* monoclinic UCu2Ba2S5 (#12): r²SCAN mean Bader atomic volume of barium 26.0 Å^3, mean Bader atomic volume of copper 13.5 Å^3, mean Bader atomic volume of uranium 19.4 Å^3, mean Bader atomic volume of sulfur 27.2 Å^3
* monoclinic GeSeS (#14): r²SCAN+rVV10 mean Bader atomic volume of germanium 14.1 Å^3, mean Bader atomic volume of selenium 33.1 Å^3, mean Bader atomic volume of sulfur 30.0 Å^3
* Pd3Pt2Ga2 (C2/m): r²SCAN mean Bader atomic volume of palladium 15.1 Å^3, mean Bader atomic volume of platinum 18.7 Å^3, mean Bader atomic volume of gallium 10.7 Å^3
* Au2(Se6)(AsF6)2 (P-1): r²SCAN+rVV10 mean Bader atomic volume of gold 26.4 Å^3, mean Bader atomic volume of arsenic 5.0 Å^3, mean Bader atomic volume of selenium 23.2 Å^3, mean Bader atomic volume of fluorine 14.0 Å^3
* rhombohedral Pu3NaRb2O12 (#166): r²SCAN+U mean Bader atomic volume of rubidium 31.1 Å^3, mean Bader atomic volume of sodium 8.2 Å^3, mean Bader atomic volume of plutonium 13.2 Å^3, mean Bader atomic volume of oxygen 16.9 Å^3
* hexagonal Rh5B4 (#194): r²SCAN mean Bader atomic volume of rhodium 14.2 Å^3, mean Bader atomic volume of boron 6.5 Å^3
* Ti3Ni2Zn3 (P-62m): r²SCAN mean Bader atomic volume of titanium 10.4 Å^3, mean Bader atomic volume of nickel 16.3 Å^3, mean Bader atomic volume of zinc 16.8 Å^3
* tetragonal Pd4Ca2GeSi3 (#115): r²SCAN mean Bader atomic volume of calcium 13.3 Å^3, mean Bader atomic volume of palladium 21.3 Å^3, mean Bader atomic volume of germanium 17.4 Å^3, mean Bader atomic volume of silicon 16.2 Å^3
* tetragonal BiIn12Mg3 (#123): r²SCAN mean Bader atomic volume of magnesium 8.6 Å^3, mean Bader atomic volume of indium 28.9 Å^3, mean Bader atomic volume of bismuth 32.0 Å^3
* tetragonal Ru5MoZr2B2 (#127): r²SCAN mean Bader atomic volume of zirconium 12.3 Å^3, mean Bader atomic volume of molybdenum 13.8 Å^3, mean Bader atomic volume of ruthenium 16.4 Å^3, mean Bader atomic volume of boron 7.9 Å^3
* Sr4AuIn (Pnma): r²SCAN mean Bader atomic volume of strontium 26.0 Å^3, mean Bader atomic volume of gold 56.8 Å^3, mean Bader atomic volume of indium 66.1 Å^3
* tetragonal Al2TiHf (#123): r²SCAN mean Bader atomic volume of hafnium 17.5 Å^3, mean Bader atomic volume of titanium 13.3 Å^3, mean Bader atomic volume of aluminum 19.3 Å^3
* Ni3CdN (Pm-3m): r²SCAN mean Bader atomic volume of nickel 10.7 Å^3, mean Bader atomic volume of cadmium 15.5 Å^3, mean Bader atomic volume of nitrogen 8.1 Å^3
* monoclinic La6SbTe3S2 (#12): r²SCAN+rVV10 mean Bader atomic volume of lanthanum 24.2 Å^3, mean Bader atomic volume of antimony 41.2 Å^3, mean Bader atomic volume of tellurium 42.1 Å^3, mean Bader atomic volume of sulfur 29.7 Å^3
* cubic NiCoTiSi (#216): r²SCAN mean Bader atomic volume of titanium 8.9 Å^3, mean Bader atomic volume of cobalt 12.5 Å^3, mean Bader atomic volume of nickel 12.3 Å^3, mean Bader atomic volume of silicon 13.6 Å^3
* AgRhF6 (P21/c): r²SCAN mean Bader atomic volume of silver 16.0 Å^3, mean Bader atomic volume of rhodium 10.3 Å^3, mean Bader atomic volume of fluorine 14.0 Å^3
* MnCr2S4 (C2/m): r²SCAN mean Bader atomic volume of manganese 11.1 Å^3, mean Bader atomic volume of chromium 9.5 Å^3, mean Bader atomic volume of sulfur 23.0 Å^3
* monoclinic K2H4TeO6 (#15): r²SCAN+rVV10 mean Bader atomic volume of potassium 20.5 Å^3, mean Bader atomic volume of hydrogen 1.6 Å^3, mean Bader atomic volume of tellurium 8.7 Å^3, mean Bader atomic volume of oxygen 17.1 Å^3
* κ-phase CoW4Hf9: r²SCAN mean Bader atomic volume of hafnium 17.7 Å^3, mean Bader atomic volume of tungsten 23.3 Å^3, mean Bader atomic volume of cobalt 21.8 Å^3
* monoclinic CsNaN2O6 (#15): r²SCAN mean Bader atomic volume of cesium 34.9 Å^3, mean Bader atomic volume of sodium 8.8 Å^3, mean Bader atomic volume of nitrogen 5.9 Å^3, mean Bader atomic volume of oxygen 16.9 Å^3
* orthorhombic Zn5IrLa2 (#63): r²SCAN mean Bader atomic volume of lanthanum 21.9 Å^3, mean Bader atomic volume of iridium 28.6 Å^3, mean Bader atomic volume of zinc 17.5 Å^3
* Ag12Ga6Sn (R-3): r²SCAN mean Bader atomic volume of silver 17.8 Å^3, mean Bader atomic volume of gallium 16.2 Å^3, mean Bader atomic volume of tin 20.1 Å^3
* tetragonal AuAg6Pd2 (#136): r²SCAN mean Bader atomic volume of palladium 16.9 Å^3, mean Bader atomic volume of silver 16.2 Å^3, mean Bader atomic volume of gold 18.8 Å^3
* monoclinic C16H8N4 (#14): r²SCAN+rVV10 mean Bader atomic volume of carbon 9.6 Å^3, mean Bader atomic volume of hydrogen 7.1 Å^3, mean Bader atomic volume of nitrogen 16.5 Å^3